BaSeO3 (P2_1/m); PET-OMAD-S (machine-learned potential) (remark: without LO-TO splitting); maximum zone-center phonon frequency (no LO-TO splitting) 777 cm-1
CsRbZn2As2 (P-3m1); GGA-PBEsol (remark: without LO-TO splitting); maximum zone-center phonon frequency (no LO-TO splitting) 235 cm-1
NiRhHg3Mg (C2/m), at 8 GPa; HSE (remark: without LO-TO splitting); maximum zone-center phonon frequency (no LO-TO splitting) 346 cm-1
InCuAu2 (I4/mmm); HSE (remark: without LO-TO splitting); maximum zone-center phonon frequency (no LO-TO splitting) 153 cm-1
Cu4AlGaS6 (Cm); PET-OMAD-S (machine-learned potential) (remark: without LO-TO splitting); maximum zone-center phonon frequency (no LO-TO splitting) 429 cm-1
CdSiF6 (R-3), on the lattice of HgSiF6; r²SCAN (remark: without LO-TO splitting); maximum zone-center phonon frequency (no LO-TO splitting) 709 cm-1
Na2InScS4 (P-3m1); HSE (remark: without LO-TO splitting); maximum zone-center phonon frequency (no LO-TO splitting) 374 cm-1
RbCsH4As2 (Pm); GGA-PBEsol (remark: without LO-TO splitting); maximum zone-center phonon frequency (no LO-TO splitting) 2050 cm-1